Calculated properties

Compound  Theory  Remark  Result
adatom of H on free-standing monolayer WSe2 (2H) under 2% biaxial compression  HSE06  the same atoms are lower as another defect; such sites, shapes and spins missed their lab check  height of the H atom above the sheet's outer atomic plane (charge 0) 1.15 Å; Bader charge of the H atom (charge 0) -0.08 e; net spin moment (charge -1) 0.0 μB; distance from the H atom to its nearest neighbour, Se (charge -1) 1.65 Å; height of the H atom above the sheet's outer atomic plane (charge -1) 1.19 Å; Bader charge of the H atom (charge -1) -0.20 e
a vacancy of Sn beside an adatom of H in free-standing monolayer 1T-SnS2  HSE06  such sites, shapes and spins missed their lab check  height of the H atom above the sheet's outer atomic plane (charge +1) 0.97 Å; Bader charge of the H atom (charge +1) 0.03 e; net spin moment (charge 0) 1 μB; distance from the H atom to its nearest neighbour, S (charge 0) 1.35 Å; height of the H atom above the sheet's outer atomic plane (charge 0) 0.92 Å; Bader charge of the H atom (charge 0) 0.02 e